First-principles data

Sm3CSb [No. 221]
functional: r2SCAN
remark: 4f levels left out
theoretical band gap: 0.0 eV